Simulation summary

[DD-PBE0 on HSE06 geometries] wurtzite AlN [P63mc], Zr on Al's site next to a vacancy of Al, charge 0, spin 1, about Cs symmetry, nucleus: N with 4 Al at 1.89 to 1.90 Å, 2.89 Å from the atom with the most spin, mean of 2 alike: isotropic hyperfine parameter A_iso of ¹⁴N = 2.05 MHz, ¹⁴N anisotropic hyperfine constant b (A∥ = a + 2b) = 1.12 MHz, ¹⁴N quadrupole coupling constant e²qQ/h = -0.03 MHz, integrated spin magnetization in the atom's Voronoi volume = 0.037 electrons
[DD-PBE0 on HSE06 geometries] h-BN [P63/mmc], B on N's site next to Be on B's site, at the measured lattice, charge 0, spin 1/2, about Cs symmetry, nucleus: N with 3 B at 1.45 to 1.47 Å, 2.51 Å from the atom with the most spin, mean of 2 alike: isotropic hyperfine parameter A_iso of ¹⁴N = 0.04 MHz, ¹⁴N anisotropic hyperfine constant b (A∥ = a + 2b) = 1.01 MHz, integrated spin magnetization in the atom's Voronoi volume = 0.016 electrons